1. AuCu4Sn (F-43m): PBEsol electronic DOS in a window of about ±0.4 eV centered on the Fermi energy 0.372 states/eV per atom
2. Ba2GeNAs(010) slab (P21/m, no. 11), t_film = 6.3 Å: LDA CBM depth below vacuum 2.43 eV
3. WAl, (001) slab, t_film ≈ 12 Å, surface ∥ parent {100}_cubic, outermost Al → Cu: optB86b-vdW electronic DOS in a window of about ±0.2 eV centered on the Fermi energy 1.026 states/eV per atom
4. ZrAu3 (Pmmn), (100) surface, 9.6 Å film: r2SCAN+SOC vacuum work function 4.67 eV
5. TeSe2O6 (P21/c, no. 14): r²SCAN effective mass of electrons 0.37 m_0
6. In4Se3S (P63mc, no. 186), sulfur-site chlorine, 1 in every 6 substituted: rVV10 substitution energy E_sub 0.39 eV
7. AuAg3In (R3m, no. 160): SevenNet-l3i5 (machine-learned potential) B0 77 GPa
8. ScHfPt4In2 (P-6m2, no. 187), neutral indium antisite on the platinum site (next to 1 Hf, 3 In, 4 Pt and 3 Sc), 32-atom host supercell: GAM electronic DOS in a window of about ±0.4 eV centered on the Fermi energy 0.487 states/eV per atom
9. HAlSeO5 (C2/c, no. 15): r²SCAN D_calc 3.712 g/cc, mean nearest-neighbor separation 1.503 Å, lattice parameter along the a axis 7.349 Å, lattice parameter b 7.291 Å, cell parameter along the c axis 7.162 Å, β (conventional cell) 119.3 °
10. Y2CoNiO6 (R-3, no. 148), nickel-site magnesium, 1 in every 4 substituted: r²SCAN total spin magnetic moment of the cell 9.999 Bohr magnetons, highest spin magnetic moment among all atomic sites 1.506 Bohr magnetons
11. HgSe(100) slab (Pmmn, no. 59), t_film = 10.8 Å: HISS+SOC theoretical band gap Eg 1.47 eV; vs lab value: bulk HgSe (F-43m): band gap 0.0 eV (zero-gap material)
12. Mg2AuAg (P4/mmm, no. 123): HSE12s electronic DOS in a window of about ±0.4 eV centered on the Fermi energy 0.256 states/eV per atom
13. Pb5STe4 (Immm, no. 71): PBEsol ΔHf -0.39 eV per atom
14. CaMg2S3(010) slab (Immm, no. 71), t_film = 8.1 Å: LDA ionisation energy 5.45 eV
15. Ba2CaWO6(010) slab (C2/m, no. 12), t_film = 11.8 Å: HSE06 CBM depth below vacuum 2.08 eV
16. TaV5C4(100) slab (C2/m, no. 12), t_film = 12.3 Å: WC (remark: doubtful: it includes the strain energy of another functional's geometry) surface energy γ 2.73 J/m²